DFT results

B at the coincidence interface of Ir(111) with TiN(001), most stable interstitial site, one solute atom per 1.02 nm², matched at 16:11 surface cells, rotated by 4.3°, TiN strained by 3.6% and 0.3% by DFT-r2SCAN (remark: not checked against measurements; an idealized interface, with no sites tried inside the TiN) → impurity segregation energy, bulk Ir interstitial site as zero (negative = exothermic segregation) -2.46 eV